Simulation summary

monoclinic PtAsS4 in #12, for T = 300 K; r2SCAN+rVV10; frequency below which phonons contribute 50% of κ_L 58 cm⁻¹; frequency below which phonons contribute 90% of κ_L 139 cm⁻¹
tetragonal ordered Mg0.25Zn0.75Se in #121, for T = 300 K; r²SCAN; frequency below which phonons contribute 50% of κ_L 40 cm⁻¹; frequency below which phonons contribute 90% of κ_L 89 cm⁻¹
delafossite platinum cobaltate, for T = 600 K; r2SCAN+U; frequency below which phonons contribute 50% of κ_L 113 cm⁻¹; frequency below which phonons contribute 90% of κ_L 320 cm⁻¹
monoclinic gallium selenide in #12, for T = 300 K; r2SCAN+rVV10; frequency below which phonons contribute 50% of κ_L 42 cm⁻¹; frequency below which phonons contribute 90% of κ_L 95 cm⁻¹
tetragonal Zn2GeSiAs4 in #121, for T = 600 K; r²SCAN; frequency below which phonons contribute 50% of κ_L 50 cm⁻¹; frequency below which phonons contribute 90% of κ_L 108 cm⁻¹
orthorhombic LiDyO2 in #62, for T = 300 K; r²SCAN; frequency below which phonons contribute 50% of κ_L 53 cm⁻¹; frequency below which phonons contribute 90% of κ_L 157 cm⁻¹
cubic WFeSi in #216, for T = 600 K; r²SCAN; frequency below which phonons contribute 50% of κ_L 88 cm⁻¹; frequency below which phonons contribute 90% of κ_L 191 cm⁻¹
orthorhombic BaErCuSe3 in #63, for T = 600 K; r2SCAN+rVV10; frequency below which phonons contribute 50% of κ_L 41 cm⁻¹; frequency below which phonons contribute 90% of κ_L 99 cm⁻¹
tetragonal MgZnSi2As4 in #82, for T = 600 K; r²SCAN; frequency below which phonons contribute 50% of κ_L 47 cm⁻¹; frequency below which phonons contribute 90% of κ_L 115 cm⁻¹
Sr2TcO4 in I4/mmm, at 600 K; r²SCAN; frequency below which phonons contribute 50% of κ_L 84 cm⁻¹; frequency below which phonons contribute 90% of κ_L 541 cm⁻¹
hexagonal BaGeTeO6 in #188, for T = 600 K; r²SCAN; frequency below which phonons contribute 50% of κ_L 67 cm⁻¹; frequency below which phonons contribute 90% of κ_L 275 cm⁻¹
Sn2O3 in R-3, at 600 K; r2SCAN+rVV10; frequency below which phonons contribute 50% of κ_L 39 cm⁻¹; frequency below which phonons contribute 90% of κ_L 103 cm⁻¹
orthorhombic SrSi2O5 in #64, for T = 600 K; r²SCAN; frequency below which phonons contribute 50% of κ_L 97 cm⁻¹; frequency below which phonons contribute 90% of κ_L 526 cm⁻¹
tetragonal niobium oxytribromide in #113, for T = 600 K; r2SCAN+rVV10; frequency below which phonons contribute 50% of κ_L 653 cm⁻¹; frequency below which phonons contribute 90% of κ_L 819 cm⁻¹
orthorhombic ordered BaTe0.75Se0.25 in #65, for T = 600 K; r2SCAN+rVV10; frequency below which phonons contribute 50% of κ_L 41 cm⁻¹; frequency below which phonons contribute 90% of κ_L 78 cm⁻¹
tetragonal Cu2MgSiTe4 in #121, for T = 600 K; r2SCAN+rVV10; frequency below which phonons contribute 50% of κ_L 30 cm⁻¹; frequency below which phonons contribute 90% of κ_L 73 cm⁻¹
rhombohedral NiIn2GeO6 in #146, for T = 300 K; r2SCAN+U; frequency below which phonons contribute 50% of κ_L 63 cm⁻¹; frequency below which phonons contribute 90% of κ_L 136 cm⁻¹
cubic SrZr3O4F6 in #225, for T = 300 K; r²SCAN; frequency below which phonons contribute 50% of κ_L 74 cm⁻¹; frequency below which phonons contribute 90% of κ_L 245 cm⁻¹
trigonal SrCu2GeS4 in #154, for T = 300 K; r²SCAN; frequency below which phonons contribute 50% of κ_L 37 cm⁻¹; frequency below which phonons contribute 90% of κ_L 61 cm⁻¹
SrCuInSe3 in P21/m, at 300 K; r2SCAN+rVV10; frequency below which phonons contribute 50% of κ_L 34 cm⁻¹; frequency below which phonons contribute 90% of κ_L 108 cm⁻¹
CsLuS2 in P63/mmc, at 300 K; r2SCAN+rVV10; frequency below which phonons contribute 50% of κ_L 54 cm⁻¹; frequency below which phonons contribute 90% of κ_L 106 cm⁻¹
rhombohedral Sr2Ti7O16 in #148, for T = 300 K; r²SCAN; frequency below which phonons contribute 50% of κ_L 82 cm⁻¹; frequency below which phonons contribute 90% of κ_L 341 cm⁻¹
rhombohedral NaBa3RuO6 in #167, for T = 300 K; r²SCAN; frequency below which phonons contribute 50% of κ_L 47 cm⁻¹; frequency below which phonons contribute 90% of κ_L 141 cm⁻¹
Ba2Si in Fm-3m, at 300 K; r²SCAN; frequency below which phonons contribute 50% of κ_L 42 cm⁻¹; frequency below which phonons contribute 90% of κ_L 68 cm⁻¹